DFT results

A (110) film of Sc2FePt (about 11 Å thick, with Ru for the outermost Fe) was studied in hybrid DFT (HSE06), where its calculated electronic band gap equals 0.00 eV. K2Sb2SeTe3 (P1) was studied in DFT-PBEsol, where its calculated largest spacing between adjacent energy levels near the Fermi level equals 0.828 eV and its calculated occupied-unoccupied gap equals 0.828 eV. A (11-20)-oriented surface of UPt (R-3m) (7.1 Å thick film) was studied in hybrid DFT (HSE06) (remark: doubtful: it includes the strain energy of another functional's geometry), where its surface energy γ equals 1.13 J m-2. Within HISS, lead-site copper (Cu_Pb) in PbO2 (Pnma) (1/8 substitution) is found to have a total magnetization of the cell of 1 Bohr magnetons and a maximum spin magnetic moment on a single atom of 0.483 Bohr magnetons. Y4RuSe3 (Cmmm) was studied in DFT (r2SCAN), where its V/N equals 24.5 Å³ per atom. Within vdW-DF-C09, HfTa2Si2 (P4/mbm) (remark: doubtful: it includes the strain energy of another functional's geometry) is found to have an enthalpy of formation of -0.68 eV per atom. Tellurium-site antimony (Sb_Te) (3-fold site) in rhombohedral Bi2Te3 (1/21 substitution) was studied in r2SCAN+D3(BJ), where its length of lattice vector a equals 4.392 Å, its unit cell dimension c equals 31.15 Å, its doped-site bond distance d_avg, averaged over the 3 nearest neighbours equals 3.018 Å and its relative change in mean atomic volume equals -1.509 %. CrRu2 (C2/m) was studied in DFT-PBEsol, where its θ_D^el equals 538.3 K.